crystal  space group  system  theory  median speed of heat-carrying phonons along the highest-κ direction [km s⁻¹]  median lifetime of heat-carrying phonons along the direction of highest thermal conductivity [ps]
tetragonal Sr$_2$Mn$_3$Sb$_2$O$_2$  I4/mmm, no. 139  300 K  DFT-r2SCAN  1.6  7.0